{"compound": "clean MgO(100) surface", "system": "F atom (bonded to 2 Mg of the surface) of reacted F2 (split into 2 × F (on Mg)), θ = 0.71 nm⁻²", "method": "r²SCAN ΔSCF on r²SCAN+rVV10 geometries", "remark": "its lab check passed, but had no case like this; other products may be lower", "BE(F 1s) relative to E_vac of the surface prior to adsorption (single-line experimental calibration) [eV]": 687.91}
{"compound": "aqueous cleavage of the Ge-Ge bond of GeH3-GeH3 (a cluster model of germanium) by HF", "system": "microsolvated by 3 additional H2O, c(etchant) = 1 mol/L, direct path without an adduct", "method": "LC-ωPBE-D3(BJ)/SMD//B3LYP-D4", "remark": "this method missed its lab check; the change with temperature is unreliable; ωB97M-V's barriers for Ge and SiGe are far above those from measured etch rates", "base-10 logarithm of the per-bond Eyring rate in s⁻¹ at 80 °C and an etchant concentration of 1 mol L⁻¹": -13.1}
{"compound": "the reaction Mo(OH)* + H* → Mo* + H2O* on Mo/N-terminated β-Mo2N(001)", "method": "harmonic transition-state theory on r²SCAN+rVV10//rev-vdW-DF2", "remark": "the same calculation in rev-vdW-DF2 missed its lab check on barriers; the saddle is only one stage's, and another may be higher; a much lower path may exist; DFT didn't follow the whole path", "common logarithm of the rate constant of the forward reaction in s⁻¹ per site, at 200 °C and unit coverages": -10.3, "common logarithm of the rate constant of the forward reaction in s⁻¹ per site, at 300 °C and unit coverages": -6.4, "common logarithm of the rate constant of the forward reaction in s⁻¹ per site, at 400 °C and unit coverages": -3.7, "base-10 logarithm of the per-site reverse rate constant in s⁻¹ at 300 °C and unit coverages": 8.2}
{"compound": "IrCl(CO)3* + B* -> Ir(CO)3* + BCl* on Ir (111)", "method": "RPBE//rev-vdW-DF2", "remark": "this method puts whole depositions too far uphill", "ΔE_rxn (species adsorbed separately) [eV]": -1.34}
{"compound": "fcc Rh(111)/O (3.6 atoms/nm²)/fcc Rh(111) interface", "system": "layers listed bottom to top, parallel close-packed rows, the two electrodes aligned", "method": "r²SCAN + Landauer transport", "remark": "this method missed its lab check on sharp joins of pure metals; an idealized interface; it has moments that may be an artifact", "spin-up areal resistance [fΩ m²]": 0.367, "specific resistance, ↓ spin channel only [fΩ m²]": 0.362}
{"compound": "ordered Hf0.5Zr0.5O2", "space_group": "Pc", "system": "Ti_Hf center, polar orthorhombic phase, Hf and Zr in alternate (001) planes, charge -1, spin 1/2, about C1 symmetry, nucleus: O with 1 Ti at 2.03 Å and 2 Zr at 2.03 to 2.15 Å, 2.03 Å from the atom with the most spin", "method": "HSE06 hybrid DFT", "Fermi contact hyperfine coupling a_iso of ¹⁷O [MHz]": 3.30, "oxygen-17 anisotropic hyperfine constant b, defined by A∥ = a + 2b [MHz]": -0.66, "oxygen-17 quadrupole coupling constant (QCC) [MHz]": 1.52, "EFG asymmetry (Vxx − Vyy)/Vzz": 0.72, "Voronoi spin population of the atom [electrons]": -0.003, "local s-channel spin population (PAW-sphere projection) [electrons]": -0.001}
{"compound": "bare W(110) surface", "system": "reaction Ru(tmm)(CO)3 → C7H5O3Ru* + H* (by C-H scission; Ru(tmm)(CO)3 = tricarbonyl(trimethylenemethane)ruthenium) at a full inhibitor layer of acetylacetone (enol) (bound by Hacac → C5H7O2* + ½ H2; 2.7 per nm²), less one molecule per cell,, 1.48 nm² supercell", "method": "r²SCAN+rVV10", "Bader atomic charge of the C atom taking part in the reaction, at the transition state [e]": -0.64, "Bader atomic charge of the H atom taking part in the reaction, at the transition state [e]": -0.12}
{"compound": "CH2CH* + O* -> CH2C* + OH* on Mo (111)", "method": "rev-vdW-DF2", "remark": "not checked against measurements", "ΔE_rxn (species adsorbed separately) [eV]": 0.14}
{"compound": "substitutional F at the O site in a-InGaZnO with In:Ga:Zn = 3:1:1", "system": "first coordination shell of the O site before defect formation: Ga 1.86 Å, Zn 2.06 Å, In 2.34 Å, In 2.48 Å", "method": "HSE06 (relaxed in HSE06)", "remark": "a learned potential made the glass; not checked against measurements; one site in one model", "energy of reaction of ½F2 with the oxygen vacancy of charge 0 to give a filled site of charge +1 (Fermi level at the bottom of the conduction band, negative if energetically favourable) [eV]": -5.03, "energy of reaction of ½F2 with the oxygen vacancy of charge +2 to give a filled site of charge +1 (Fermi level at the bottom of the conduction band, negative if energetically favourable) [eV]": -3.36}
{"compound": "Sc–Xe pair (neutral atoms, isolated)", "system": "lowest-energy state found, classical scattering from the repulsive branch, as a function of c.m. collision energy", "method": "scalar-relativistic r²SCAN", "remark": "not checked against measurements", "momentum-transfer cross section at 100 eV [Å²]": 5.12, "momentum-transfer cross section at 300 eV [Å²]": 3.01, "momentum-transfer cross section at 1000 eV [Å²]": 1.49, "momentum-transfer cross section at 3000 eV [Å²]": 0.749}
{"compound": "the reaction AlCpCl* → Al(Cp)* + Cl* on Al-terminated Al3Ta(110)", "method": "rev-vdW-DF2", "breaking Al-Cl bond distance at the TS [Å]": 3.27, "magnitude of the TS imaginary frequency with the slab atoms held fixed [cm⁻¹]": 52, "q_ads(TS), net Bader charge [e]": -0.90, "E_ZPE(TS) − E_ZPE(IS) [eV]": -0.01}
{"compound": "reaction Al(C2H5)(dmap)* → Al(C2H5)* + dmap* on Al-terminated θ-CuAl2(001)", "system": "dmap: 1-dimethylamino-2-propoxide", "method": "r²SCAN+rVV10//rev-vdW-DF2", "remark": "this method puts whole depositions too far uphill", "ΔE_rxn (species adsorbed separately) [eV]": -0.01}